Calculated properties

Crystal  Space group  Case  Theory  Remark  eQV_zz/h at the ¹⁷O nucleus [MHz]  Asymmetry of the EFG tensor
hexagonal lanthana  P-3m1  substitutional Zr on the La site (ZrLa), charge 0, spin 1/2, about Cs symmetry, nucleus: O with 1 Zr at 2.15 Å and 3 La at 2.32 to 2.37 Å, 2.15 Å from the atom with the most spin  hybrid DFT (HSE06)  this charge is never the stable one; the sign means little, as η is near 1  -1.22  0.92